Q: What does r2SCAN give for the (11-20) surface of wurtsalt ZnZrN2 in P3m1 (9.8 Å film)?
A: The ionization energy is 4.5 eV.

Task: estimate the r2SCAN result for a (010)-oriented monoclinic ordered InP₀.₂₅As₀.₇₅ surface in Cm (4.3 Å film).
Answer: ionization energy 5.4 eV

Task: estimate the r2SCAN+rVV10 result for a 2D sheet of orthorhombic CrSCl (chromium thiochloride) in Pmmn (1 layer).
Answer: ionization energy 6.9 eV

Q: What does PBEsol give for a (010)-oriented orthorhombic Cd₂ZnS₃ surface in Pmn2₁ (12.1 Å film)?
A: The ionization energy is 5.9 eV.

Q: What does HSE06 give for a (10-10)-oriented trigonal KFeMo₂O₈ surface in P-3m1 (14.8 Å film)?
A: The ionization energy is 6.4 eV.

Q: What does r2SCAN give for the (110) surface of Fr2Se3 in Cmc21 (6.5 Å film)?
A: The ionization energy is 3.8 eV.

Task: estimate the r2SCAN+D3(BJ)-ATM result for the (100) surface of CsSbF4 in C2 (3.8 Å film).
Answer: ionization energy 7.1 eV

Q: What does PBEsol give for a (11-20)-oriented trigonal ordered Cd₀.₇₅Zn₀.₂₅S₀.₇₅Te₀.₂₅ surface in P3m1 (8.3 Å film)?
A: The ionization energy is 5.6 eV.

Q: What does HSE06 give for a 2D sheet of orthorhombic ordered Sn₀.₅Ge₀.₅Te in Pmc2₁ (1 layer) (remark: doubtful)?
A: The ionization energy is 4.2 eV.

Task: estimate the rev-vdW-DF2 result for a 2D sheet of hexagonal PbZnSe₂ in P6₃mc (1 layer) (remark: doubtful).
Answer: ionization energy 3.5 eV

Task: estimate the r2SCAN+rVV10 result for the (100) surface of BaLaNiRuO6 in I-4 (5.5 Å film) (remark: doubtful: the run may have ended in a false, metastable or unconverged electronic or spin state).
Answer: ionization energy 4.8 eV

Task: estimate the r2SCAN+D3(BJ)-ATM result for a (100)-oriented monoclinic Ga₄Al₂AsSb₅ surface in C2 (12.8 Å film).
Answer: ionization energy 4.9 eV

Q: What does r2SCAN+rVV10 give for a (100)-oriented orthorhombic ordered Cd₀.₈Zn₀.₂S₀.₈Te₀.₂ surface in Imm2 (8.3 Å film)?
A: The ionization energy is 5.4 eV.

Task: estimate the PBEsol result for a (11-20)-oriented trigonal ordered CaAuAs₀.₅Sb₀.₅ surface in P3m1 (9.0 Å film).
Answer: ionization energy 4.4 eV

Q: What does rVV10 give for a 2D sheet of monoclinic SnSSe in C2/c (2 layers)?
A: The ionization energy is 6.4 eV.

Q: What does r2SCAN+D3(BJ) give for a (100)-oriented monoclinic ordered In₀.₄Al₀.₆N surface in C2 (10.9 Å film)?
A: The ionization energy is 4.1 eV.

Task: estimate the HSE06 result for a (100)-oriented tetragonal AgCd₂GaO₄ surface in I-42m (10.2 Å film).
Answer: ionization energy 7.5 eV

Task: estimate the PBEsol result for a (100)-oriented orthorhombic ordered CdSe₀.₄Te₀.₆ surface in Imm2 (6.7 Å film).
Answer: ionization energy 5.4 eV

Q: What does PBEsol give for a (11-20)-oriented trigonal ordered Mg₀.₅Hg₀.₂₅Zn₀.₂₅S surface in P3m1 (6.0 Å film)?
A: The ionization energy is 6.0 eV.

Task: estimate the HSE03 result for a (010)-oriented monoclinic Pb₄SnSTe₄ surface in Cm (9.1 Å film).
Answer: ionization energy 4.8 eV

Task: estimate the PBEsol result for a (11-20)-oriented trigonal BaMoSbO₆ surface in P312 (10.8 Å film).
Answer: ionization energy 6.4 eV

Q: What does HISS give for the (11-20) surface of KMnVF6 in P312 (8.2 Å film)?
A: The ionization energy is 7.5 eV.

Q: What does vdW-DF2 give for a (010)-oriented orthorhombic Na₃Sr₂CaSb₂Bi surface in Amm2 (13.9 Å film)?
A: The ionization energy is 3.1 eV.

Q: What does GAM give for a (010)-oriented orthorhombic Pb₃Sn₂Se₅ surface in Immm (9.1 Å film)?
A: The ionization energy is 4.2 eV.

Q: What does r2SCAN give for a (11-20)-oriented rhombohedral BaHfAs₂ surface in R-3m (4.0 Å film)?
A: The ionization energy is 4.0 eV.

Q: What does HSE06 give for a (001)-oriented tetragonal K₂TlVSe₄ surface in I-42m (7.6 Å film)?
A: The ionization energy is 6.0 eV.

Q: What does mBEEF give for the (11-20) surface of BaRhO6I in P312 (7.9 Å film)?
A: The ionization energy is 5.9 eV.

Q: What does LDA give for a (11-20)-oriented rhombohedral ordered Ga₁.₅Al₀.₅NP surface in R3m (7.0 Å film)?
A: The ionization energy is 5.5 eV.

Task: estimate the rMGGAC result for a 2D sheet of monoclinic ordered MoSSe₀.₅Te₀.₅ in Cm (1 layer) (remark: doubtful).
Answer: ionization energy 6.0 eV

Task: estimate the PBEsol result for a neutral molybdenum vacancy (V_Mo) (next to 1 S and 5 Se) in a sheet of Mo₃S₂Se₄ (27-atom cell) (remark: doubtful).
Answer: ionization energy 5.0 eV

Task: estimate the r2SCAN+D3(BJ) result for a 2D sheet of monoclinic ordered GaTe₀.₅Se₀.₅ in C2/m (2 layers).
Answer: ionization energy 5.4 eV

Q: What does HISS give for a (100)-oriented tetragonal CaAl₂Se₄ surface in I422 (14.9 Å film)?
A: The ionization energy is 7.1 eV.